Calculated properties

When orthorhombic ordered Mg0.5Zn0.5S [Pna2_1] is calculated with a fit to the RPA's screening (on r2SCAN's bands), the range-separation parameter is 1.23 Å⁻¹.
When beta-Ge3N4 [P6_3/m] is calculated with a fit to the RPA's screening (on r2SCAN's bands), the range-separation parameter is 1.38 Å⁻¹.
When cubic ordered Ba0.5Sr0.5Hf0.5Zr0.5O3 [F-43m] is calculated with a fit to the RPA's screening (on r2SCAN's bands), the range-separation parameter is 1.42 Å⁻¹.
We ran a fit to the RPA's screening (on r2SCAN's bands) on monoclinic Y2SrF8 [C2/m] and found that its range-separation parameter is 1.50 Å⁻¹.
When orthorhombic Sc2MgO4 [Imma] is calculated with a fit to the RPA's screening (on r2SCAN's bands), the range-separation parameter is 1.42 Å⁻¹.
We ran a fit to the RPA's screening (on r2SCAN's bands) on rocksalt BaO and found that its range-separation parameter is 1.34 Å⁻¹.
We ran a fit to the RPA's screening (on r2SCAN's bands) on tetragonal ordered In0.5Al0.5Sb [P-4m2] and found that its range-separation parameter is 1.12 Å⁻¹.
When tetragonal ordered Sn0.25Ge0.5Si0.25 [I-42d] is calculated with a fit to the RPA's screening (on r2SCAN's bands), the range-separation parameter is 1.18 Å⁻¹.
We ran a fit to the RPA's screening (on r2SCAN's bands) on cubic Ti2Sc2O7 [Fd-3m] and found that its range-separation parameter is 1.44 Å⁻¹.
When hexagonal GaScO3 [P6_3cm] is calculated with a fit to the RPA's screening (on r2SCAN's bands), the range-separation parameter is 1.45 Å⁻¹.
When chalcopyrite CdSnP2 [I-42d] is calculated with a fit to the RPA's screening (on r2SCAN's bands), the range-separation parameter is 1.20 Å⁻¹.
When rhombohedral ZnYPO [R-3m] is calculated with a fit to the RPA's screening (on r2SCAN's bands), the range-separation parameter is 1.34 Å⁻¹.
When hexagonal Ga2S3 is calculated with a fit to the RPA's screening (on r2SCAN's bands), the range-separation parameter is 1.24 Å⁻¹.
When K2ZrTe3 [P21/c] is calculated with a fit to the RPA's screening (on r2SCAN's bands), the range-separation parameter is 1.08 Å⁻¹.
When w-AlN is calculated with a fit to the RPA's screening (on r2SCAN's bands), the range-separation parameter is 1.38 Å⁻¹.
When tetragonal InMg2CuS4 [I-42m] is calculated with a fit to the RPA's screening (on r2SCAN's bands), the range-separation parameter is 1.22 Å⁻¹.
We ran a fit to the RPA's screening (on r2SCAN's bands) on chalcopyrite SnBeAs2 and found that its range-separation parameter is 1.20 Å⁻¹.
When orthorhombic Rb5AsS4Br2 [Amm2] is calculated with a fit to the RPA's screening (on r2SCAN's bands), the range-separation parameter is 1.17 Å⁻¹.
When RaIn2P2 [P63/mmc] is calculated with a fit to the RPA's screening (on r2SCAN's bands), the range-separation parameter is 1.19 Å⁻¹.
When NaCuZrS3 [Pnma] is calculated with a fit to the RPA's screening (on r2SCAN's bands), the range-separation parameter is 1.26 Å⁻¹.
We ran a fit to the RPA's screening (on r2SCAN's bands) on tetragonal Cd2GeSe4 [I-42m] and found that its range-separation parameter is 1.18 Å⁻¹.
When cubic Si3As4 [P-43m] is calculated with a fit to the RPA's screening (on r2SCAN's bands), the range-separation parameter is 1.24 Å⁻¹.
When orthorhombic AlCdSbTe [Pmm2] is calculated with a fit to the RPA's screening (on r2SCAN's bands), the range-separation parameter is 1.12 Å⁻¹.
We ran a fit to the RPA's screening (on r2SCAN's bands) on wurtzite ZnTe and found that its range-separation parameter is 1.18 Å⁻¹.
When Cu2ZnSiSe4 [Pmn21] is calculated with a fit to the RPA's screening (on r2SCAN's bands), the range-separation parameter is 1.25 Å⁻¹.
When rhombohedral AuSiP [R3m] is calculated with a fit to the RPA's screening (on r2SCAN's bands), the range-separation parameter is 1.28 Å⁻¹.
When tetragonal ordered Cd0.5Zn0.5Te [I-42d] is calculated with a fit to the RPA's screening (on r2SCAN's bands), the range-separation parameter is 1.15 Å⁻¹.
We ran a fit to the RPA's screening (on r2SCAN's bands) on tetragonal AlZn2AgSe4 [I-42m] and found that its range-separation parameter is 1.21 Å⁻¹.
We ran a fit to the RPA's screening (on r2SCAN's bands) on tetragonal GaNaTe2 [I4/mcm] and found that its range-separation parameter is 1.14 Å⁻¹.
We ran a fit to the RPA's screening (on r2SCAN's bands) on tetragonal GaBe2CuS4 [I-4] and found that its range-separation parameter is 1.32 Å⁻¹.
We ran a fit to the RPA's screening (on r2SCAN's bands) on tetragonal AlHg2AgS4 [I-42m] and found that its range-separation parameter is 1.23 Å⁻¹.
When ZnSnF6 [R-3] is calculated with a fit to the RPA's screening (on r2SCAN's bands), the range-separation parameter is 1.44 Å⁻¹.